First-principles data

| Formula | System | Theory | Remark | Result |
|---|---|---|---|---|
| ClF3 adsorbed on 4H-SiC(0001), with one OH on each top Si atom | coverage 1.02 per nm², intact | r2SCAN+rVV10 | an idealized termination | total Bader charge summed over the adsorbate atoms, net of nuclear charge -0.09 e; change in vacuum level on adsorption 0.42 eV |
| SiMe2Cl2 adsorbed on Si(100)-(2×1), with one Cl on each dimer atom | adsorbed without dissociation, 0.85/nm² | r2SCAN+rVV10 | - | total Bader charge summed over the adsorbate atoms, net of nuclear charge 0.00 e; change in vacuum level on adsorption 0.52 eV |
| SiH2(NHtBu)2 adsorbed on α-cristobalite SiO2(101) with 4.9 single silanols per nm² | coverage 0.61 per nm², intact | r2SCAN+rVV10 | - | total Bader charge summed over the adsorbate atoms, net of nuclear charge 0.14 e; change in vacuum level on adsorption -0.73 eV |
| Ru(CH3NC(CH3)NCH2)(Me-amd) adsorbed on Ru(10-11) | Me-amd: N,N'-dimethylacetamidinate | rev-vdW-DF2 | - | q_Bader(ads) -0.91 e; ΔΦ_ads at an area of 1.59 nm² per adsorbate -1.28 eV; maximum harmonic vibrational wavenumber of the adsorbate 3039 cm^-1 |
| TiCl4 adsorbed on chlorinated rutile TiO2(110), with 2.6 terminal Cl and 2.6 bridging Cl per nm² | coverage 0.87 per nm², intact | r2SCAN+rVV10 | - | total Bader charge summed over the adsorbate atoms, net of nuclear charge 0.02 e; change in vacuum level on adsorption 0.16 eV |
| (110)-oriented γ-TiAl with Al(N(CH₃)₂)3Br adsorbed on its Al-terminated surface | - | rev-vdW-DF2 | - | q_Bader(ads) -1.15 e; ΔΦ_ads at an area of 1.83 nm² per adsorbate -0.25 eV; maximum harmonic vibrational wavenumber of the adsorbate 3067 cm^-1 |
| AlEt3 adsorbed on bare NiAl(110) | coverage 1.08 per nm², intact | r2SCAN+rVV10 | - | total Bader charge summed over the adsorbate atoms, net of nuclear charge -0.18 e; adsorption-induced work function change -0.35 eV |
| cyclo[CCHCH2CH2CHCH] adsorbed on Co(0001) | - | rev-vdW-DF2 | - | q_Bader(ads) -0.56 e; ΔΦ_ads at an area of 0.85 nm² per adsorbate -1.01 eV; maximum harmonic vibrational wavenumber of the adsorbate 3006 cm^-1 |